First-principles data

HISS predicts that an Si2=N• dangling bond near the Si<sub>3</sub>N<sub>4</sub>/Si(001) interface (0.0 Å into the Si from interface 2, total charge -1, reaction: N-H + H in a bond of the channel → bare N + H2) (remark: one path at one site in one model; the bonds that change differ from those named; the end is hardly a minimum; not checked against measurements) has an energy of the final state relative to the neutral dangling bond alone, H2 in the gas and an electron at the conduction edge of Si of -0.37 eV.
DD-r2SCAN gives a C dopant on an Al site (C<sub>Al</sub>) in aluminum nitride (net spin 1 μB at charge +2 and 0 μB at charge +1) (remark: one vibration describes it poorly; from an extrapolated curve; such values missed their lab check) a Huang-Rhys parameter for charge state +2, from the relaxed geometry of charge state +1 of 47.
DFT (r2SCAN) gives H interstitial in amorphous Ga-Sn-Zn-O (Ga:Sn:Zn = 1:2:4) (charge -1, with H bonded to Sn at 1.73 Å, Sn at 2.27 Å, and 2.22 Å from the nearest O) (remark: a learned potential made the glass; this method's wavenumbers just missed their lab check) a highest harmonic vibrational frequency of H of 1841 cm⁻¹ and a net Bader charge of H of -0.40 e.
DFT (r2SCAN) gives Sb substituting for Si at the metastable form of the coincidence interface of Si-terminated NiSi2(111) with N-terminated TiN(111) (one solute atom per 0.88 nm², matched at 7:12 surface cells, rotated by 10.9°, TiN strained by -2.8% and -2.8%) (remark: not checked against measurements; an idealized interface, with no sites tried inside the TiN; the clean interface may be only metastable; the fracture surfaces are metastable; the conductor would break within itself first) a free-surface segregation energy from a substitutional site in bulk NiSi<sub>2</sub> (negative if bound), solute on the NiSi<sub>2</sub> fracture surface of -3.32 eV.
HSE06-D3(BJ)//r2SCAN+rVV10 with a CCSD(T) cluster correction gives the etch step (*NH)SiF(CH3)2 + HF(g) + NH3(g) → *NH2 + NH3(g) + SiF2(CH3)2(g) (HF breaking the last Si-N back bond, with NH3 as the proton's relay) on α-cristobalite SiO2(101) with 4.9 single silanols per nm² (1.63 nm² cell) (remark: not checked against measurements; a proton is already shared or passed in the adsorbed state) a simultaneous adsorption energy of both reactant molecules (below zero when bound) of -1.40 eV.
optB88-vdW//rev-vdW-DF2 predicts that the reaction HCOOH* → HCOO* + H* on Ru(10-15) precovered with 1.2 chd per nm² (1.69 nm² cell, chd: 1,3-cyclohexadiene) (remark: the same calculation in rev-vdW-DF2 missed its lab check on clean surfaces' barriers; any barrier to entering the layer is left out) has a saddle-point energy with respect to the gaseous reactant of -0.83 eV.
hybrid DFT (HSE06) predicts that a Ga atom (bonded to 1 F at 1.76 Å and 3 N at 1.91 to 1.94 Å; bonded to the added F; 0.9 Å into the GaN from the interface at the Ga face (0001) of GaN) at a Ga dangling bond (backed by three N) with added F (charge 0; at the interface at the Ga face (0001) of GaN) in a stack of slab of GaN with SiO<sub>2</sub>-covered polar faces (remark: one small model of the interface) has a ground-state intrinsic atomic orbital charge q<sub>IAO</sub> of Ga of 1.00 e.
DFT-PBEsol gives rutile-phase TiO<sub>2</sub> containing 2 Al in place of Ti and 1 vacant O site per 8 formula units (lowest arrangement found, (101) film clamped to the lattice of MoO2, space group P1, the ideal rutile cell's axes) (remark: not checked against measurements; the film keeps a shear from its dopants' order) an a of 4.625 Å, a unit cell parameter b of 4.847 Å and a lattice parameter c of 2.906 Å.